First-principles data

compound & system & method & net Bader charge of the ruthenium atom in the ground state [e] & Bader charge of Ru with the core hole (hole charge included) [e] \\
\hline
Ru(0001)-(2×2) with 0.25 ML of O in hcp sites & surface Ru atom (bonded to 9 Ru, and to O of the adsorbate; 1.2 Å below the adsorbate-free surface's top heavy atom) beside intact adsorbed MeCHO, θ = 0.99 nm⁻² & r²SCAN on r²SCAN+rVV10 geometries & 0.17 & -0.13 \\